Computed values

[r2SCAN+rVV10] bare Cu(111) slab, C atom (in CH3; bonded to 3 H, and to 3 Cu of the surface) of the adsorbed product of the step AlMe3 → AlMe2* + Me*, surface concentration Γ = 1.14 nm⁻² (remark: the product may have lower forms): d_C-H = 1.10 Å, minimum adsorbate–substrate bond length d(C–Cu) = 2.17 Å, maximum C–Cu bond distance to the substrate = 2.22 Å, height above the topmost non-hydrogen atom of the adsorbate-free surface = 1.7 Å
[r2SCAN+rVV10] bare (0001)-oriented β-Si3N4 surface, C atom (bonded to H and 2 C, and to Si of the surface) of intact adsorbed HfCp(NMe2)3, surface concentration Γ = 0.67 nm⁻² (remark: the surface is metastable, as it has a lower form; partly dissociated, with a bond stretched by over 18%; at best metastable, as a reacted form is lower): d_C-H = 1.10 Å, C-C bond distance = 1.48 Å, r(C_ads–Si_surf) = 1.92 Å, height above the topmost non-hydrogen atom of the adsorbate-free surface = 1.3 Å